DFT results

amorphous SiOₓ with x = 1.75 (modelled as Si40O70), one triplet O2 molecule by rev-vdW-DF2 on r2SCAN+rVV10 geometries (remark: not checked against measurements; the glass is a bond-switching model; the search can miss sites where the gas takes an electron or reacts) → E(host + gas) − E(host) − E(free gas) at the most stable site (median of 5 cells) -0.27 eV
a-TiO2, one N2 molecule by rev-vdW-DF2 on r2SCAN+rVV10 geometries (remark: not checked against measurements; a learned potential made the glass) → E(host + gas) − E(host) − E(free gas) at the most stable site (median of 5 cells) 1.23 eV
a-GeO2, one He atom by r2SCAN on r2SCAN+rVV10 geometries (remark: not checked against measurements; a learned potential made the glass) → E(host + gas) − E(host) − E(free gas) at the most stable site (median of 5 cells) 0.00 eV
a-GeS2, one N2 molecule by rev-vdW-DF2 on r2SCAN+rVV10 geometries (remark: not checked against measurements; a learned potential made the glass) → E(host + gas) − E(host) − E(free gas) at the most stable site (median of 5 cells) -0.19 eV